Calculated properties

Compound; System; Theory; Remark; Result
amorphous Al2O3 film surface with an areal OH density of 7.2/nm²; "reaction O-[C3H9Si]* + Ru(EtCp)2 → O-Ru(EtCp)* + [C3H9Si]EtCp (Ru(EtCp)2 = bis(ethylcyclopentadienyl)ruthenium) at a full inhibitor layer of (dimethylamino)trimethylsilane (bound by SiMe3(NMe2) + H* → SiC3H9* + C2H7N; 2.7 per nm²), less one molecule per cell,, 1.11 nm² cell"; r2SCAN+rVV10; "not checked against measurements; one patch of a glass that a learned potential made; the slab has a lower form"; "transition-state energy referenced to the reactants at infinite separation 2.74 eV; E_TS − E_IS, with the adsorbed state as initial state (IS) 3.66 eV; energy of the adsorbed products relative to the separated reactants 2.56 eV; ΔE_rxn (separated reactants → separated products) 3.58 eV"
amorphous SiO2 film surface with an areal OH density of 4.1/nm²; "reaction [CHO2]* + Hf(NMe2)4 → NMe2* + [CHO2]Hf(NMe2)3 (Hf(NMe2)4 = tetrakis(dimethylamido)hafnium) at a full inhibitor layer of HCOOH (bound by HCOOH + OH* → CHO2* + H2O; 4.1 per nm²), 1.45 nm² cell"; ωB97M-V//r2SCAN+rVV10; "not checked against measurements; an unconfirmed saddle; one patch of a glass that a learned potential made; the slab has a lower form"; "transition-state energy referenced to the reactants at infinite separation 0.10 eV; E_TS − E_IS, with the adsorbed state as initial state (IS) 1.09 eV"
clean W(110) surface; "reaction [C5H7O2]* + HfCp2Me2 → Me* + [C5H7O2]Hf(C5H5)2Me* (HfCp2Me2 = bis(cyclopentadienyl)dimethylhafnium) at a full inhibitor layer of acetylacetone (enol) (bound by Hacac → C5H7O2* + ½ H2; 2.7 per nm²), 1.48 nm² cell"; r2SCAN+rVV10; "not checked against measurements; an unconfirmed saddle"; "transition-state energy referenced to the reactants at infinite separation 1.77 eV; E_TS − E_IS, with the adsorbed state as initial state (IS) 2.45 eV"
clean Ru(0001) surface; "reaction Ru(EtCp)2 → C14H17Ru* + H* (by C-H scission; Ru(EtCp)2 = bis(ethylcyclopentadienyl)ruthenium) at a full inhibitor layer of butanethiol (bound by BuSH → C4H9S* + ½ H2; 5.7 per nm²), 1.57 nm² cell"; r2SCAN+rVV10; "not checked against measurements; a structure isn't fully relaxed; from a constrained structure, not a true saddle"; "transition-state energy referenced to the reactants at infinite separation 4.67 eV; E_TS − E_IS, with the adsorbed state as initial state (IS) 5.24 eV; shift of the transition-state energy by the inhibitor, inhibited less uninhibited surface, each at its best site 6.96 eV"